DFT results

- bare Pt(111), Cl atom (in Cl3Si; bonded to Si; one of 3 alike) of the adsorbed product of the step SiCl4 → SiCl3* + Cl*, coverage 0.94 per nm²: PBEsol ΔSCF on r²SCAN+rVV10 geometries (remark: not checked against measurements; the program warned about the relaxation's electronic state; the product may have lower forms) core-level Cl 2p3/2 binding-energy shift (relative to Cl bonded to Si in gaseous SiCl4, after adding the adsorbate-free surface's work function) -2.19 eV